1. Li3Y4Mg29 (space group P3m1): DFT-r2SCAN energy of formation 0.01 eV/atom
2. Sc2Hf3Ir3Cu2Sn2Sb3 (space group R3m): DFT-r2SCAN energy of formation -0.85 eV/atom
3. AcPd3 (space group Pm-3m): DFT-r2SCAN energy of formation -0.75 eV/atom
4. La2Be30Si3 (space group P-6): DFT-PBEsol energy of formation -0.08 eV/atom